Al2In3PAs4 (No. 8), Ga_{Al} (site 2 of 2), 1 in 6 by DFT (PBEsol) → lattice parameter a 7.204 angstrom, lattice constant b 4.160 angstrom, c-axis lattice parameter 17.16 angstrom, doped-site bond distance d_avg, averaged over the 4 nearest neighbours 2.498 angstrom, volume change per atom -0.010 %
CuBa2O3 (No. 71) by DFT (PBEsol) → lattice parameter a 3.762 angstrom, lattice constant b 4.089 angstrom, c-axis lattice parameter 12.92 angstrom
HfO2, (100) slab, about 9 Å thick, with Sn for the outermost Hf by HSE06 hybrid DFT → ionisation energy 6.38 eV
PbPd2As2 (P4/nmm), neutral Pb vacancy, 30-atom cell, from the pure elements by SCAN (remark: doubtful: it includes the strain energy of another functional's geometry) → formation energy 0.99 eV
Cd4TeSe2S (No. 111) by DFT (PBEsol) → electron effective mass m* 0.05 mₑ
SnPbTe2, (110) slab, about 10 Å thick ({100} on the underlying cubic axes), with Ge for the outermost Sn by DFT (PBEsol) → average nearest-neighbour interatomic distance 3.034 angstrom, height difference Δz between the highest and lowest atoms 6.298 angstrom, distance from a substituted site to the nearest host atom in the film 2.820 angstrom
PbBaSSe (No. 160) by SevenNet-0 (machine-learned potential) → V/N 32.0 Å³/atom
InGa2B2P5 (I-4m2), (100) surface, 5.4 Å film by LAK → work function Φ 5.01 eV
WTaS4 (No. 187) by r2SCAN meta-GGA → density of electronic states g(E) within roughly 0.4 eV on either side of the Fermi level 0.325 states/eV per atom
Bi5SbNi6 (R32) by DFT (PBEsol) → V/N 18.5 Å³/atom
K3PtO2 (P42/mnm), (100) surface, 9.4 Å film by rev-vdW-DF2 → work function Φ 2.76 eV
ThCd2 (P6/mmm), (11-20) surface, 10.0 Å film by r2SCAN meta-GGA → calculated E_gap 0.00 eV
wurtzite InN, neutral V_{In}, 36-atom cell by DFT (PBEsol) → net μ_spin per cell 2.923 Bohr magnetons
Pt2GeSi (Pmma), neutral Si vacancy, 32-atom cell, from the pure elements by r2SCAN meta-GGA (remark: doubtful: it includes the strain energy of another functional's geometry) → formation energy 0.73 eV
Ge7Sn2Si (No. 44) by DFT (PBE) → calculated E_gap 0.00 eV
hexagonal Na3P (No. 194), (0001) surface plane, 4.4 Å film by DFT (PBE) → surface energy per unit area 0.33 J/m2
WZrS2Te2 (P-6m2), As substituting for Te, 1 in 8 by r²SCAN+rVV10 → density of electronic states g(E) within roughly 0.4 eV on either side of the Fermi level 0.448 states/eV per atom
Li8H6O6BrCl (No. 6) by DFT (PBEsol) → calculated E_gap 4.58 eV
V2Hf2CN3 (No. 12), (010) surface plane, 7.7 Å film by r2SCAN meta-GGA (remark: doubtful: it includes the strain energy of another functional's geometry) → surface energy per unit area 2.82 J/m2
TiZrN2Cl2 (No. 25), 2D form, 2 layers by PBE+D3(BJ) → average nearest-neighbour interatomic distance 2.211 angstrom, height difference Δz between the highest and lowest atoms 13.43 angstrom, mean spacing of neighbouring layers 7.970 angstrom
C11b Cr2Al (I4/mmm), Sn substituting for Al, 1 in 9 by DFT-LDA → density of electronic states g(E) within roughly 0.4 eV on either side of the Fermi level 0.797 states/eV per atom
GaAlIn2Cd2O8 (No. 160) by DFT (PBEsol) → electron effective mass m* 0.18 mₑ
PdCoMn2 (No. 123), (110) surface plane, 4.1 Å film by DFT (PBEsol) → density of electronic states g(E) within roughly 0.2 eV on either side of the Fermi level 1.127 states/eV per atom, largest atomic spin magnetic moment 3.595 Bohr magnetons
Cd4Zn4S4Se3Te (No. 6) by DFT (PBEsol) (remark: doubtful: it includes the strain energy of another functional's geometry) → ΔE_mix vs. Pm Cd8S4Se3Te and Pm Zn8S4Se3Te 12.79 meV/atom